Calculated properties

PBEsol+D3 gives a (110) slab of strontium boride [Pm-3m] (5.9 Å film) (remark: doubtful: it includes the strain energy of another functional's geometry) a surface energy per unit area of 3.17 J/m2.